{"formula": "Ti4InC2Sb", "sg": "P-6m2", "case": "neutral Ti-on-Sb antisite, 32-atom cell", "xc": "RPBE", "N(E) within ~0.4 eV of E_F [states/eV per atom]": 0.589}
{"formula": "Si₅C₄Ge", "sg": "Imm2", "case": "B_C (site 1 of 2), dopant: B, 25%", "xc": "DFT-LDA", "N(E) within ~0.4 eV of E_F [states/eV per atom]": 0.090}
{"formula": "dhcp aluminum", "case": "neutral V_Al (site 2 of 2), periodic cell with 36 atoms", "xc": "r2SCAN meta-GGA", "N(E) within ~0.4 eV of E_F [states/eV per atom]": 0.380}
{"formula": "IrPt₃Al₆", "sg": "P3m1", "case": "neutral V_Pt (site 1 of 3), periodic cell with 30 atoms", "xc": "DFT (PBE)", "N(E) within ~0.4 eV of E_F [states/eV per atom]": 0.266}
{"formula": "orthorhombic platinum silicide", "sg": "Pnma", "xc": "r2SCAN+SOC", "N(E) within ~0.4 eV of E_F [states/eV per atom]": 0.242}
{"formula": "Ta₄Co₂N", "sg": "Fd3̄m", "xc": "r2SCAN meta-GGA", "N(E) within ~0.4 eV of E_F [states/eV per atom]": 0.612, "electron spin polarization in an energy window around E_F [%]": -28.77, "maximum atom-resolved spin moment [μ_B]": 1.336}
{"formula": "C15 CaAl₂", "case": "neutral Al_Ca, periodic cell with 24 atoms", "xc": "revTPSS", "N(E) within ~0.4 eV of E_F [states/eV per atom]": 0.504}
{"formula": "rhodium", "xc": "LDA (VWN)", "N(E) within ~0.4 eV of E_F [states/eV per atom]": 1.344}
{"formula": "NbWS₄", "sg": "P6̄m2", "case": "Cl_S (next to 3 W), biaxial ε_∥ = +3% on (0001), 6.25% Cl", "xc": "GFN1-xTB (tight binding)", "N(E) within ~0.4 eV of E_F [states/eV per atom]": 0.526}
{"formula": "BaHfGe2Cl", "sg": "Cc", "xc": "DFT (PBEsol)", "N(E) within ~0.4 eV of E_F [states/eV per atom]": 0.391}
{"formula": "TaNb₅Fe₇", "sg": "R3m", "xc": "DFT (PBEsol)", "N(E) within ~0.4 eV of E_F [states/eV per atom]": 1.177, "electron spin polarization in an energy window around E_F [%]": -6.41, "maximum atom-resolved spin moment [μ_B]": 1.253, "ΔE_mix vs. R3̄m Ta₆Fe₇ and R3̄m Nb₆Fe₇ [meV atom⁻¹]": 0.234}
{"formula": "Nb2AsP", "sg": "Imm2", "case": "Si substituting for P, 1 in 9", "xc": "DFT (PBE)", "remark": "doubtful: the average over energy may be far from the value at the Fermi level itself, and can even change the other way", "N(E) within ~0.4 eV of E_F [states/eV per atom]": 0.328}
{"formula": "Nb₂Cr₂CN", "sg": "P4mm", "case": "Ta_Nb (next to 4 C and 1 N), 1 of 8 replaced", "xc": "DFT-LDA", "N(E) within ~0.4 eV of E_F [states/eV per atom]": 0.445}
{"formula": "rhombohedral antimony", "case": "neutral Nᵢ, -2% biaxial strain in the (0001) plane, 32-atom supercell", "xc": "DFT (PBE)", "N(E) within ~0.4 eV of E_F [states/eV per atom]": 0.302}
{"formula": "TiNbRu2", "sg": "Fm-3m", "xc": "DFT (PBEsol)", "N(E) within ~0.4 eV of E_F [states/eV per atom]": 1.108}
{"formula": "CoNi₃Si₈", "sg": "Cmmm", "case": "neutral Siᵢ, periodic cell with 24 atoms", "xc": "r2SCAN meta-GGA", "N(E) within ~0.4 eV of E_F [states/eV per atom]": 0.260}
{"formula": "NbSiC₂", "sg": "P3m1", "case": "P_C (next to 4 Si), 1 of 16 replaced", "xc": "DFT (PBE)", "N(E) within ~0.4 eV of E_F [states/eV per atom]": 0.311}
{"formula": "Ta₂Nb₃N₅", "sg": "Amm2", "case": "C_N (site 1 of 3), dopant: C, 20%", "xc": "DFT (PBE)", "remark": "doubtful", "N(E) within ~0.4 eV of E_F [states/eV per atom]": 0.320}
{"formula": "TiW2HfSi4", "sg": "Pmm2", "case": "Ge substituting for Si (next to 2 Hf, 6 Si, 1 Ti and 3 W), 12.5% Ge", "xc": "DFT-LDA", "remark": "doubtful: the cells may differ in a second way, such as a distortion that only some of them made, so their differences needn't come from the stated change", "N(E) within ~0.4 eV of E_F [states/eV per atom]": 0.480}
{"formula": "SnGeSi₃", "sg": "R3m", "case": "neutral V_Ge (site 1 of 2), periodic cell with 30 atoms", "xc": "r2SCAN meta-GGA", "N(E) within ~0.4 eV of E_F [states/eV per atom]": 0.193}
{"formula": "ZrTiN₂", "sg": "R3̄m", "case": "Hf_Ti, 1 of 7 replaced", "xc": "DFT (PBE)", "N(E) within ~0.4 eV of E_F [states/eV per atom]": 0.403}
{"formula": "InAg₃O₂", "sg": "R3̄m", "case": "Mg_In, 1 of 4 replaced", "xc": "DFT (PBE)", "N(E) within ~0.4 eV of E_F [states/eV per atom]": 0.166}
{"formula": "Re₂Ru₃Pd₃", "sg": "P1̄", "xc": "DFT (PBE)", "N(E) within ~0.4 eV of E_F [states/eV per atom]": 1.077}
{"formula": "FeNi3", "sg": "Fm-3m", "xc": "DFT (PBEsol)", "N(E) within ~0.4 eV of E_F [states/eV per atom]": 1.379, "electron spin polarization in an energy window around E_F [%]": -47.54, "maximum atom-resolved spin moment [μ_B]": 2.774, "experimental value": "FeNi3 (Cu3Au type (L1_2), Pm-3m): ordered moment 2.97 μB (for Fe, 298 K, neutron diffraction and magnetization)"}